Calculated properties

Q: What does r2SCAN meta-GGA give for Co2MnSi in P4/mmm, #123?
A: The G-modulus is 126 GPa and the E is 320 GPa.

Task: estimate the r2SCAN meta-GGA result for C4OsW3 in P-6m2, #187.
Answer: atomic volume 10.3 Å³ per atom

Q: What does r²SCAN+rVV10 give for TbInZrS5 in Pnma (no spin)?
A: The formation energy is -1.58 eV atom⁻¹.

Task: estimate the r2SCAN meta-GGA result for O2Zn3 in P3m1, #156.
Answer: atomic volume 12.8 Å³ per atom

Task: estimate the r²SCAN+DMFT at 600 K with a fixed double counting result for Co2Pd7Te6 in C2, #5 (double counting: fixed, bands: r2scan, kelvin: 600).
Answer: minimum of the magnetic-ion character at the VBM and at the CBM (DMFT, 0 if gapless or if the gap is set by a wide band) 0.00 %

Task: estimate the r²SCAN+U result for Mg7Mn2O12V3 in P-1, #2.
Answer: calculated electronic band gap 2.10 eV

Task: estimate the r²SCAN+rVV10 result for Ag2S3SnZn in C2/c, #15.
Answer: calculated smallest valence-to-conduction band separation at the same k-point 1.16 eV

Task: estimate the r2SCAN meta-GGA result for a (11-20)-oriented surface of Ni5Zn in P-62m, #189.
Answer: surface energy σ 2.00 J m-2

Q: What does r²SCAN+U give for HfO5Ti3 in C2/m, #12?
A: The crystal density is 6.28 g/cm³, the formation energy ΔE_cp relative to the most competing phases is 85 meV atom⁻¹ and the DOS at the Fermi level is 0.09 per eV per atom.

Q: What does r²SCAN+rVV10 give for BiMnRhSe4 in C2/m?
A: The crystal density is 7.52 g/cm³, the formation energy ΔE_cp relative to the most competing phases is 58 meV atom⁻¹ and the cohesive energy is 3.79 eV atom⁻¹.

Task: estimate the r2SCAN meta-GGA result for TiMo4Ga2 in Pmm2.
Answer: atomic volume 15.1 Å³ per atom

Q: What does r²SCAN+rVV10 give for Al2STe2 in Cc, #9?
A: The formation energy is -0.73 eV atom⁻¹.

Task: estimate the r2SCAN meta-GGA result for a (111)-oriented surface of BCr in Cmcm, #63.
Answer: work function 5.04 eV
When BCr (Cmcm) is measured, the work function is 3 eV (thermionic emission).

Q: What does r²SCAN+U give for CaLaMo2O7 in C2/c, #15?
A: The atomic volume is 13.1 Å³ per atom.

Task: estimate the r2SCAN meta-GGA result for Sr2Zn2SiN4 in C2/c.
Answer: net spin moment 0.00 μB/atom

Q: What does r2SCAN meta-GGA give for Sr2RuNbO6 in P-62c?
A: The formation energy is -2.69 eV atom⁻¹.